DFT results

interstitial H in amorphous Sn-Zn oxide (Sn:Zn = 2:1), charge +1, as a hydroxyl whose O is bonded to Zn at 2.04 Å, Sn at 2.19 Å, Sn at 2.23 Å, with the next O 1.46 Å from H
functional: DFT (r2SCAN)
remark: a learned potential made the glass; this method's wavenumbers just missed their lab check
harmonic O-H stretching frequency: 2491 cm⁻¹
length of the O–H bond: 1.029 Å
Bader charge on H: 0.63 e

interstitial H in amorphous Sn-Zn oxide (Sn:Zn = 1:1), charge +1, as a hydroxyl whose O is bonded to Zn at 2.06 Å, Sn at 2.24 Å, Sn at 2.34 Å, with the next O 1.89 Å from H
functional: DFT (r2SCAN)
remark: a learned potential made the glass; this method's wavenumbers just missed their lab check
harmonic O-H stretching frequency: 3460 cm⁻¹
length of the O–H bond: 0.980 Å
Bader charge on H: 0.61 e

hydrogen interstitial (H_i) in a-In-Ga-Mg-O with In:Ga:Mg = 1:1:1, charge state +1, hydroxyl group, bonds O–Ga 1.98 Å, O–In 2.15 Å, O–Mg 2.23 Å, nearest H···O contact 2.32 Å
functional: DFT (r2SCAN)
remark: a learned potential made the glass; this method's wavenumbers just missed their lab check
harmonic O-H stretching frequency: 3586 cm⁻¹
length of the O–H bond: 0.975 Å
Bader charge on H: 0.60 e